the gas-phase dissociative electron attachment e⁻ + TiEtCl2 → TiEtCl + Cl⁻
functional: CCSD(T)//ωB97X-D3(BJ)
remark: not checked against measurements
thermochemical threshold E_th(0 K): 1.43 eV

the gas-phase dissociative ionization e⁻ + HfF3Cl → HfF2Cl + F⁺ + 2 e⁻
functional: r2SCAN-D4//ωB97X-D3(BJ)
remark: not checked against measurements
thermochemical threshold E_th(0 K): 24.42 eV

O⁺ fragment ion production via e⁻ + Si(O)H₂ → SiH₂ + O⁺ + 2e⁻ in the gas phase
functional: ωB97M-V//ωB97X-D3(BJ)
remark: not checked against measurements
thermochemical threshold E_th(0 K): 19.98 eV

the gas-phase dissociative ionization e⁻ + ZrCpF → ZrCp + F⁺ + 2 e⁻
functional: r2SCAN-D4//ωB97X-D3(BJ)
remark: not checked against measurements; a ground state's spin is unsure
thermochemical threshold E_th(0 K): 24.39 eV